{"compound": "Fe2Co4ZnAl", "space_group": "#123", "method": "r2SCAN", "bulk elastic modulus [GPa]": 182}
{"compound": "Na3As", "space_group": "#225", "experiment": "Na3As (β): bulk modulus 35.4 GPa", "method": "r2SCAN+rVV10", "bulk elastic modulus [GPa]": 28}
{"compound": "Cs3SeS4", "space_group": "#2", "method": "r2SCAN+rVV10", "bulk elastic modulus [GPa]": 13}
{"compound": "HfRu3Be2Al6", "space_group": "P6/mmm", "method": "r2SCAN", "bulk elastic modulus [GPa]": 164}
{"compound": "TiV2O6", "space_group": "#136", "method": "r2SCAN+U", "bulk elastic modulus [GPa]": 254}
{"compound": "Sc8N7", "space_group": "#225", "method": "r2SCAN", "bulk elastic modulus [GPa]": 190}
{"compound": "Ta13O33", "space_group": "P2/m", "method": "r2SCAN", "bulk elastic modulus [GPa]": 203}
{"compound": "Sr23HgSi8O40", "space_group": "P4", "method": "r2SCAN", "bulk elastic modulus [GPa]": 82}
{"compound": "BaBe13", "space_group": "Fm-3c", "method": "r2SCAN", "bulk elastic modulus [GPa]": 89}
{"compound": "K5Ti3ON5", "space_group": "#5", "method": "r2SCAN", "bulk elastic modulus [GPa]": 48}
{"compound": "LiCuZn2Ga2Si6S6", "space_group": "#12", "method": "r2SCAN+rVV10", "bulk elastic modulus [GPa]": 74}
{"compound": "antifluorite Cu2S", "method": "r2SCAN", "bulk elastic modulus [GPa]": 109}
{"compound": "Ag8InAl6MoF32", "space_group": "#2", "method": "r2SCAN", "bulk elastic modulus [GPa]": 53}
{"compound": "Hf12N13", "space_group": "P31m", "method": "r2SCAN", "bulk elastic modulus [GPa]": 252}
{"compound": "NaSiNS", "space_group": "#29", "method": "r2SCAN", "bulk elastic modulus [GPa]": 75}
{"compound": "Mo3As4", "space_group": "P63/m", "method": "r2SCAN+rVV10", "bulk elastic modulus [GPa]": 103}